DFT results

| Crystal | Space group | System | Functional | Remark | Result | experiment |
|---|---|---|---|---|---|---|
| ordered Ta1.5Nb0.5O5 | Pm, #6 | - | DFT (PBE) | - | mean atomic volume 14.1 Å^3/atom | - |
| yttrium ruthenium iron silicide Y2Ru3Fe3Si4 | P2/m, #10 | - | DFT (PBEsol) | - | net spin moment 0.34 μ_B/atom | - |
| SnCd3Se2Te2 | C2/m, #12 | - | DFT (PBEsol) | - | mean atomic volume 25.4 Å^3/atom | - |
| Si2GeO6 | C2, #5 | +0.8% biaxial strain parallel to (010) | DFT (PBE) | without LO-TO splitting | highest phonon wavenumber at q = 0 (without LO–TO splitting) 1087 1/cm | - |
| Fe4Co3Ni | P4/mmm | +0.5% uniaxial strain along [110] | DFT (PBE) | - | DOS within ~0.2 eV of EF 1.004 states/eV per atom; spin polarisation in the vicinity of the Fermi level -71.15 %; maximum spin magnetic moment on a single atom 2.820 Bohr magnetons; strain energy Es 0.029 meV atom⁻¹; uniaxial stress (tension positive) 0.228 GPa | - |
| yttrium aluminum nitride YAlN2 | R-3m, #166 | - | GW (G0W0@PBE) | - | theoretical band-gap energy 1.53 eV | - |
| Pb2Hg2S3Se | P3m1, #156 | at a pressure of 4.5 GPa | DFT (PBEsol) | - | harmonic mean of the directional hole effective masses 0.232 mₑ | - |
| Cd3SSe2 | P3m1, #156 | - | SevenNet-0 (machine-learned potential) | - | mean atomic volume 28.7 Å^3/atom | - |
| zirconium tin oxide ZrSnO4 | - | atomically thin sheet | DFT-LDA | - | conduction-band effective mass 0.36 mₑ | - |
| t-hafnia | - | +3% axial strain in the [001] direction | DFT-LDA | - | theoretical band-gap energy 4.52 eV | unstrained HfO2 (phase not stated): band gap 5.9 eV |
| lithium silver fluoride Li3Ag2F5 | Immm, #71 | +0.8% biaxial strain parallel to (001) | r2SCAN meta-GGA | - | conduction-band effective mass 0.94 mₑ | - |
| vanadium diselenide | - | atomically thin sheet, under an in-plane biaxial strain of +1.6% | HSE06 hybrid DFT | not the ground state | theoretical band-gap energy 0.00 eV | - |